Na2La2O3Se (Imm2) / GGA-PBE (remark: doubtful) / hole conductivity effective mass (directional harmonic mean) 0.948 m_0
Sn6Ge5Si (#8) / PET-OMat-S (machine-learned potential) (remark: without LO-TO splitting) / ω_max(Γ) 340 cm⁻¹
Ta3Mo (P4/mmm), -2.25% biaxial strain in the (001) plane, other dimensions held / PET-OMAD-S (machine-learned potential) / E_strain 23.28 meV/atom / average in-plane stress (σ_xx + σ_yy)/2 (tensile > 0) -10.30 GPa
inverse perovskite Ba3PbO / GGA-PBEsol (remark: doubtful) / modulus of rigidity (Hill average) 25.59 GPa / isotropic Young's modulus in the Voigt–Reuss–Hill (VRH) scheme 63.30 GPa / elastic stiffness constant C11 73.73 GPa / elastic stiffness constant C12 23.23 GPa / elastic stiffness constant C44 25.82 GPa / Poisson's ratio (Voigt–Reuss–Hill average) 0.237
alpha-sodium aluminum dioxide, under uniaxial strain of +0.5% in the [1-100] direction / GGA-PBEsol (remark: doubtful) / hole conductivity effective mass (directional harmonic mean) 2.224 m_0
Ba3HfTi2O9 (#25), under uniaxial strain of +0.8% in the [010] direction / r²SCAN / atomic volume 13.5 Å^3/atom
Pb2CGe (#115) / PET-OMAD-S (machine-learned potential) / min. optical phonon freq. at Γ (imag. as negative) 50.33 cm⁻¹
monoclinic aluminum orthoniobate, (100) biaxial strain, ε = +1.5% / GGA-PBE (remark: doubtful) / m_e* 1.36 m_0